First-principles data

[DFT-HSE06] NiAuAl4 in P3m1, no. 156 (remark: doubtful: it includes the strain energy of another functional's geometry): heat of formation = -0.2 eV per atom